| Crystal | Space group | Case | Functional | Remark | Result |
|---|---|---|---|---|---|
| GaPO2S2 | P1, No. 1 | neutral copper interstitial, 36-atom cell, from the pure elements | SCAN+rVV10 | doubtful: it includes the strain energy of another functional's geometry | formation energy E_f 2.09 eV |
| TiWP2 | P-3m1 | - | SevenNet-l3i5 (machine-learned potential) | - | Hill-averaged shear modulus G_H 80.14 GPa; Young's modulus (Voigt–Reuss–Hill average) 207.1 GPa; stiffness matrix element C11 205.3 GPa; stiffness matrix element C12 102.9 GPa; stiffness matrix element C13 159.7 GPa; stiffness matrix element C33 349.0 GPa |
| GaIr3Hf3Ge2 (10-10) surface | P-62m, No. 189 | 22.5 Å film | HSEsol | - | E_vac − E_F 4.21 eV |
| Ni2Pd4Ge2Si (010) surface | Amm2, No. 38 | 10.9 Å film | DFT-LDA | - | E_vac − E_F 4.91 eV |
| Pt2Sn2S3Se5 | P3m1, No. 156 | neutral tin self-interstitial, 48-atom cell | r2SCAN+rVV10 | - | maximum host-atom displacement 0.470 Å |
| Hf2SnGeO8 | P2/m | neutral O vacancy (next to 1 Ge and 2 Hf), 24-atom cell, from the pure elements | HSE06 hybrid DFT | doubtful: it includes the strain energy of another functional's geometry | formation energy E_f 5.14 eV |
| HgNaKTe2 | I-4m2, No. 119 | neutral mercury-on-tellurium antisite defect, 25-atom cell, from the pure elements | MACE-MPA-0 (machine-learned potential) | - | formation energy E_f 0.91 eV |
| Z phase (CrNbN) | - | cobalt substitutional on chromium, 1 in 8 | r2SCAN meta-GGA | doubtful | cell parameter a 3.024 Å; lattice constant c 7.417 Å; d_avg (doped site to nearest atom) 2.069 Å; volume change per atom 1.819 % |